DFT results

Crystal	Space group	System	Theory	Remark	Result
orthorhombic InGa5As4Sb2	Pmm2	Si substitutional on Ga (Si(Ga)) (site 3 of 5), on 1 of 10 sublattice sites	HSE06	-	substitution energy 1.6 eV
orthorhombic SrAu2SiSe4	I222	(100)-oriented surface, film thickness 6.6 Å	HISS	-	electron affinity 3.0 eV
trigonal KNaTeBr6	P312	-	r²SCAN	-	calculated smallest direct gap 2.859 eV
trigonal Pt4S4Se3Te	P3m1	Ga substitutional on Pt (Ga(Pt)) (next to 6 Se), on 1 of 12 sublattice sites	SevenNet-0 (machine-learned potential)	doubtful: it includes the strain energy of another functional's geometry	substitution energy 0.2 eV
L12 TiPd3	Pm-3m	Nb substituting for Ti, 1 in 8	TM	doubtful: it includes the strain energy of another functional's geometry	substitution energy 1.3 eV
tetragonal Na2CdGeO4	I-4	-	LDA	-	mean electron mass 0.35 m_e
trigonal LaYGa2Al2	P-3m1	(11-20)-oriented surface, film thickness 6.4 Å	r²SCAN	-	work function 4.0 eV
hexagonal La4MnOS6	P63mc	N substitutional on O (N(O)), on 1 of 4 sublattice sites	PBEsol	not the ground state	net spin moment of the cell 19 μB; largest spin moment on one atom 4.064 μB
cubic BaAgSn	P213	(001)-oriented surface, film thickness 7.3 Å	HISS	doubtful: it includes the strain energy of another functional's geometry	surface energy 0.4 J/m2
monoclinic Sb3Te2Se2	C2/m	(110)-oriented surface, film thickness 12.2 Å	optB86b-vdW	-	calculated band gap 0.0 eV
IrIn	C2/m	-	r²SCAN	-	lattice constant a 13.11 Å; lattice constant b 4.452 Å; lattice constant c 7.459 Å; density 14.00 g/cm³; mean distance to the nearest neighbour 2.707 Å; β of the conventional cell 123.2 °
monoclinic Be2Zn4TeSe5	Cm	-	r²SCAN	-	energy of formation -0.8 eV/atom